Computed values

Formula	Space group	Case	Functional	Strain perpendicular to the (0001) plane [%]
PbGeP2	P3m1	-1.2% biaxial strain in the (0001) plane	r²SCAN+D3(BJ)	0.404
CuPt-ordered In0.5Ga0.5As	-	-1.2% biaxial strain parallel to (0001)	PBEsol	0.661
Zr2CN	R-3m	-1.5% biaxial strain in the (0001) plane	PBEsol	0.962
TaNb2MoCo8	R3m, rhombohedral	+2% biaxial strain parallel to (0001)	PBEsol	-1.338
rhombohedral BiAlO3	-	-1% biaxial strain parallel to (0001)	PBEsol	0.477
Hf3V2Se10	P-3m1, trigonal	-1.5% biaxial strain parallel to (0001)	PBE+D3(BJ)	0.813
MgCd3Zn2S6	P3m1, trigonal	-2% biaxial strain parallel to (0001)	PBE	1.463
WMo3S4Se4	P3m1, trigonal	-1.2% biaxial strain parallel to (0001)	PBE+D3(BJ)	0.457